{"formula": "Ag2MnSn", "sg": "Fm-3m", "case": "on the lattice of Ni2MnSn", "xc": "LDA", "computed band gap [eV]": 0.00}